the product complex of the gas-phase protolysis IrCp(CO)2 + HI → IrI(CO)2 + CpH, singlet by ωB97X-D3(BJ) => entropy at 298 K and 1 bar relative to the separated reactants -162.3 J/(mol K), total Hirshfeld charge on the first reactant's atoms 0.24 e
electron-induced dipolar dissociation of gaseous HfCl4(OH2) into Cl⁻ and HfCl3(OH2)⁺ by ωB97M-V//ωB97X-D3(BJ) (remark: not checked against measurements) => thermochemical threshold energy at 0 K 7.64 eV
clean copper (111) surface, reaction [C4H9S]* + HfCp(NMe2)3 → NMe2* + [C4H9S]Hf(C5H5)(NMe2)2 (HfCp(NMe2)3 = (cyclopentadienyl)tris(dimethylamido)hafnium) at a full inhibitor layer of butanethiol (bound by BuSH → C4H9S* + ½ H2; 6.1 per nm²), 1.48 nm² periodic slab, gas held at 10 Pa by transition-state theory on optB88-vdW//r2SCAN+rVV10 (remark: not checked against measurements; a structure isn't fully relaxed; a surface atom is drawn up, over an unknown barrier; an inhibitor lifts off the surface, over an unknown barrier; from a constrained structure, not a true saddle; the final products' energy is unknown; with estimated vibrations) => log10 of the net rate per site in s⁻¹, ignoring competing reactions (150 °C) -30.2, log10 of the net rate per site in s⁻¹, ignoring competing reactions (250 °C) -24.9, log10 of the net rate per site in s⁻¹, ignoring competing reactions (350 °C) -21.3
gas-phase reaction Al(CH3CH(CH2)CH3)2(acac) → Al(CH3CH(CH2)CH3)(CH3CHCH2)(acac) + CH3, acac: acetylacetonate by a collision-limit estimate on ωB97M(2)//PBE0-D3(BJ) with Lindemann falloff (remark: not checked against measurements) => log10 of an upper bound on the rate constant in s⁻¹ (300 °C, in 100 Pa of N2) -12.1
gaseous IrOF, name: fluorooxoiridium by binary-encounter-Bethe (BEB) theory on Hartree-Fock orbitals with an ωB97M-V threshold (remark: not checked against measurements; Hartree-Fock's electronic state may differ from DFT's) => total electron-impact ionization cross section at 12 eV 0.140 Å², total electron-impact ionization cross section at 15 eV 0.538 Å², total electron-impact ionization cross section at 20 eV 1.68 Å², total electron-impact ionization cross section at 30 eV 3.80 Å², total electron-impact ionization cross section at 50 eV 5.81 Å², total electron-impact ionization cross section at 70 eV 6.50 Å²
interstitial N in a stack of amorphous SiO2 between TaN(001) electrodes with 4.0 extra O per nm², 2.0 Å from the outermost electrode layer at interface 1, areal density 8.0×10¹³ cm⁻² by LAK (remark: one site in one model) => number of Bader electrons that the electrode gains from the defect -1.21, Bader charge of the N atom -1.66 e
reaction tmm* + O* → CH2C(CH)CH2* + OH* on Mo(111), tmm: trimethylenemethane by RPBE//rev-vdW-DF2 (remark: not checked against measurements) => reaction energy (each species adsorbed separately) 0.52 eV
gaseous FeI2, name: iron diiodide by ωB97M-V without VV10//ωB97X-D3(BJ) => dipole moment 0.00 D
phosphosilicate glass with one P to eight Si (modelled as Si32P4O74), one NH3 molecule, at one cell's bottleneck, in a ring of 8 Si and 8 O atoms, centred 1.89 Å from the nearest atom of the undisturbed glass, closest contact H to O 1.95 Å by transition-state theory on r2SCAN+rVV10 (remark: not checked against measurements; the glass is a bond-switching model; a lower path may be missing; uncertain by an order of magnitude or more; a real film may be far more permeable) => log10 of the permeability in mol/(m s Pa) (that cell's, dilute gas, 200 °C) -22.4, log10 of the permeability in mol/(m s Pa) (that cell's, dilute gas, 400 °C) -20.3, log10 of the permeability in mol/(m s Pa) (that cell's, dilute gas, 900 °C) -18.2
Si(111) with every top Si atom bearing a single F, etch step (*Si)3Si• + SF6(g) → (*Si)3SiF + SF5(g) (the dangling bond taking F from SF6), cell area 1.15 nm² by rev-vdW-DF2//r2SCAN+rVV10 (remark: not checked against measurements) => adsorption energy before reaction (negative if bound) -0.16 eV, reaction energy (from the separated reactants to the separated products) -1.54 eV, reaction energy (from the separated reactants to the adsorbed products, before desorption) -1.68 eV, desorption energy of the gaseous product 0.14 eV
thermal ALD of RuSi on Ru/Si-terminated CsCl-type RuSi(110) from Ru(Me-amd)2(CO)2, then Si2H6, doses: 10 Pa for 2 s then 100 Pa for 10 s, with 5 s purges, Me-amd: N,N'-dimethylacetamidinate by a mean-field microkinetic model on r2SCAN+rVV10//rev-vdW-DF2 (worse than guessing on published processes) (remark: this model missed its lab check; growth from the precursor alone may be false; the model has no sink for the precursor's carbon, so any that stays limits growth; unlimited, CVD-like growth from an endless supply of gas, off the film's composition, with solid Si3N4 favoured) => net Ru growth per cycle (400 °C) 0.24 atoms/nm², net Si growth per cycle (400 °C) 0.36 atoms/nm²
hexagonal CaCu5 (P6/mmm, hexagonal) by DFT (PBEsol) (remark: not checked against measurements) => electron-phonon coupling constant λ 0.200, transport electron-phonon coupling constant λ_tr (along a) 0.183, transport electron-phonon coupling constant λ_tr (along c) 0.215, logarithmic average phonon energy ω_log 15.5 meV
ZB AlN containing 25% lutetium (cation basis), zero external stress, random alloy modelled by one Al36Lu12N48 SQS by DFT (PBEsol) (remark: the same calculation in HSE06 missed its lab check) => calculated band gap (counting any defect levels) 2.8 eV
alpha-cristobalite SiO2 (101) surface, single silanol coverage 4.9 /nm², reaction O-SiH(NMe2)2* + H → O-SiH(NMe2)* + HNMe2 (ligand's removal by a hydrogen atom; following O-H* + SiH(NMe2)3 → O-SiH(NMe2)2* + HNMe2; the grafted Si is bonded to one O of the surface), surface supercell of 1.63 nm² by HSE06-D3(BJ)//r2SCAN+rVV10 with a CCSD(T) cluster correction (remark: not checked against measurements; the saddle covers only part of the step) => activation barrier (from the adsorbed state) 0.51 eV, transition-state energy (relative to the separated reactants) 0.52 eV, overall barrier (largest rise from any state to a later one, desorption included) 0.52 eV
gaseous InCl(Me-amd), name: chloro(N,N'-dimethylacetamidinato)indium by ωB97M-V//ωB97X-D3(BJ) (remark: not checked against measurements) => adiabatic ionization energy 6.36 eV
gas-phase reaction Sc(OiPr)3 + H2O → Sc(OH)(OiPr)2 + iPrOH by transition-state theory on CCSD(T)//PBE0-D3(BJ) (remark: not checked against measurements; the saddle lies below the separated products; the reactants first form a complex; the barrier from the reactants' complex may be much higher) => log10 of the rate per molecule in s⁻¹ under 100 Pa of the co-reactant (400 °C) 6.5
SiO2 layer on the 4H-SiC(1-100) surface, Si atom (bonded to 1 O at 1.64 Å and 3 C at 1.85 to 1.91 Å; 1.8 Å from the defect's centre; 0.1 Å into the 4H-SiC from the interface) at a C dangling bond (backed by three Si) (charge 0; spin moment 1 μB; 0.4 Å into the 4H-SiC from the interface) in a stack by r2SCAN ΔSCF on HSE06 geometries (remark: atoms' shifts narrowly missed their lab check; one small model of the interface; the mean of any spin-split line; the frozen core made Si's shifts 12% too large in test molecules) => core-level Si 2p binding-energy shift (relative to the mean line inside the 4H-SiC without the defect) 0.72 eV
gaseous InMe(tBu)⁺, cation of: (tert-butyl)(methyl)indium by ωB97M-V//ωB97X-D3(BJ) => ground-state spin multiplicity 1
HfO2 (Pca21), interstitial Au by DFT (r2SCAN) (remark: the spin is unsure; a lower state may be missing) => unpaired electrons (charge +4) 1, unpaired electrons (charge +3) 0.0, unpaired electrons (charge +1) 0.0, unpaired electrons (charge -1) 0.0, local moment on the Au atom (charge +4, in its PAW sphere) 0.27 μB
beta-PdH, geometry optimized at the r²SCAN level by HSE06 + Boltzmann transport with a constant relaxation time (remark: the same calculation in r2SCAN missed its lab check on Hall coefficients for a constant mean free path; the lattice has imaginary phonons at 295 K in one or more functionals) => ordinary weak-field Hall coefficient at 295 K (negative if electron-like) -0.604 ×10⁻¹⁰ m³/C
3C-SiC, vanadium at the carbon position, charge state +3, off-site V (interstitial–vacancy-like), free-carrier scattering neglected, defect concentration 1×10²⁰ cm⁻³, 300 K, RTA by r2SCAN + T-matrix and Boltzmann transport (remark: this method missed its lab check on dopants that give free carriers; the defect's scattering is probably a little low; may not be converged in the phonon mesh) => phonon frequency (below which 50% of the heat is carried) 1.9 THz, phonon mean free path (below which 50% of the heat is carried) 4100 nm
cubic RuAl (430) surface (Pm-3m, cubic), off-axis (110), non-reconstructed, step termination of lowest PBEsol energy at midpoint μ, min. coordination 8 at Al, aluminum surplus of 0.5 atoms/period after accounting for bulk and terraces by DFT (PBEsol) (remark: not checked against measurements) => surface energy (chemical potentials midway between the pure elements' limits) 2.4 J/m2
near-interface dangling-bond defect on a Si atom bonded to three O atoms, in SiO2 on (001) silicon (model 3), 3.6 Å into the amorphous SiO2 from interface 2, total charge 0, reaction: Si• + HF → Si-F + H by r2SCAN+rVV10 (remark: one path at one site in one model; the released atom ends up bonded, not free; not checked against measurements) => forward barrier 1.01 eV
one Kr atom on free-standing graphene with a six-atom hole (one ring) by transition-state theory on rev-vdW-DF2 on r2SCAN+rVV10 geometries (remark: not checked against measurements; rough, by a factor of ten or more; no tunnelling) => log10 of the rate of crossing the barrier through the sheet in s⁻¹ (per opening, from the gas at 1 bar, 25 °C) -2.1, log10 of the rate of crossing the barrier through the sheet in s⁻¹ (per opening, from the gas at 1 bar, 400 °C) 2.5
bulk GaAs (F-43m) in which 3.12% of the gallium sites are occupied by tin (impurity density 6.9×10²⁰ cm⁻³), periodically doped with neutral impurities, r2SCAN cell parameters from before doping, excluding SOC by HSE06 on r2SCAN geometries (remark: not checked against measurements) => shift of the valence band edge on doping (aligned at the host's cores) -0.045 eV, spectral weight kept by the valence band edge 100 %, share of the valence band edge on Sn 0.8 %, shift of the conduction band edge on doping (aligned at the host's cores) -0.098 eV, spectral weight kept by the conduction band edge 92 %, share of the conduction band edge on Sn 4.8 %
ZrO2:Al,Ta (6.25 and 6.25 cat%, respectively) in the monoclinic P21/c phase, zero external stress, random alloy modelled by one Zr28Al2Ta2O64 SQS by r2SCAN+rVV10 (remark: not checked against measurements) => energy relative to the polar Pca21 phase -34.7 meV per formula unit
(011)-twinned MnP-type NiSi with Si replaced by C at the twin boundary, solute coverage of 1.51 nm⁻² by LAK + Landauer transport (remark: the same calculation in r2SCAN missed its lab check on pure metals' clean boundaries; may not be converged) => specific resistance added to the clean boundary's 0 fΩ m², specific resistance 1.89 fΩ m², mean electron reflection probability 51.4 %, Landauer conductance per area 0.2719 ×10¹⁵ S/m²
the aqueous cleavage of the Ge-Si bond of GeH(SiH3)(OH)-SiH3 (a cluster model of SiGe) by HF, 3 further explicit waters, etchant at 1 mol/L, associative path by ωB97M-V/C-PCM//B3LYP-D4 (remark: this method missed its lab check) => Gibbs energy of the reactant complex relative to the separated reactants (25 °C) 16.3 kJ/mol, Gibbs energy of the first transition state relative to the separated reactants (Ge-F forms and 4 H transfers, 25 °C) 67.9 kJ/mol, Gibbs energy of the intermediate relative to the separated reactants (adduct, 25 °C) 0.8 kJ/mol, Gibbs energy of the second transition state relative to the separated reactants (Ge-Si breaks and 2 H transfers, 25 °C) 164.0 kJ/mol, Gibbs energy of the product complex relative to the separated reactants (25 °C) -8.0 kJ/mol
Fe_Al at the 180° (10-10) domain wall in wurtzite AlN, IDB* (zigzag) domain wall, total defect charge q = 0, one per 93 Å² of wall area, no bowing or kinks during wall motion by r2SCAN+rVV10 (remark: not checked against measurements) => barrier for the wall to step through the defect (easier direction) 3.025 eV, barrier for the wall to step through the defect (harder direction) 3.108 eV, highest overall climb for the wall to pass the defect (easier direction) 3.168 eV, highest overall climb for the wall to pass the defect (harder direction) 3.185 eV, barrier for the same area of wall without the defect 3.109 eV
atomic F adsorbed on AlN(0001), with three F for every four top Al atoms, areal density of adsorbates: 1.00 nm⁻² by r2SCAN+rVV10 (remark: not checked against measurements; the slab has an unscreened polarization field; a bond of the surface opens) => adsorption energy (negative if bound) -3.07 eV, adsorption energy (against half a free F2 molecule) -2.21 eV
gaseous AlCl2(Me-amd), name: dichloro(N,N'-dimethylacetamidinato)aluminium by r2SCAN-D4//ωB97X-D3(BJ) (remark: not checked against measurements; the ion is at best metastable) => anion vertical detachment energy 1.18 eV
V_O–F complex near the a-HfO2/a-SiO2 interface, at a depth of 1.2 Å in amorphous HfO2 from interface 1 by DFT (r2SCAN) (remark: one site in one model; includes a wider rearrangement of the stack; not checked against measurements) => binding energy (positive if bound) relative to interstitial F 4.7 Å into the amorphous HfO2 (Fermi level at the CBM of amorphous HfO2) -0.82 eV